{"formula": "WSiC2", "sg": "R3m", "xc": "PBEsol", "bulk modulus B [GPa]": 234}